DFT results

1. WSiC₂ [R3m, #160]: revPBE DOS near E_F (about ±0.4 eV) 0.397 states/eV per atom
2. rutile vanadium dioxide: PBEsol DOS near E_F (about ±0.4 eV) 0.536 states/eV per atom, spin polarization ratio near the Fermi energy 71.81 %, maximum local spin moment 0.803 Bohr magnetons
3. BaAl₅O₉ [P6₃/mmc, #194], sulfur incorporated on the oxygen sublattice (site 1 of 3), 1 in every 18 substituted: PBE (remark: doubtful) DOS near E_F (about ±0.4 eV) 0.362 states/eV per atom
4. TiNbSi4 [C2]: PBE DOS near E_F (about ±0.4 eV) 0.394 states/eV per atom
5. Hf5CP2N2 [Cm]: PBE DOS near E_F (about ±0.4 eV) 0.325 states/eV per atom, ΔE_mix vs. I4/m Hf₅CN₄ and I4/m Hf₅CP₄ 194.5 meV per atom
6. NiPS [P213], Br substituting for S, 1 in 8: PBE DOS near E_F (about ±0.4 eV) 0.501 states/eV per atom
7. NiAs-type titanium arsenide [P6₃/mmc, #194], chromium incorporated on the titanium sublattice, biaxial ε_∥ = -0.8% on (0001), doping level 1/18: r2SCAN DOS near E_F (about ±0.4 eV) 0.699 states/eV per atom, spin polarization ratio near the Fermi energy 0.03 %, maximum local spin moment 2.824 Bohr magnetons
8. ordered TaWGe₁.₅Si₂.₅ [Pm, #6], aluminum incorporated on the silicon sublattice (site 4 of 5), with 20% aluminum: WC DOS near E_F (about ±0.4 eV) 0.299 states/eV per atom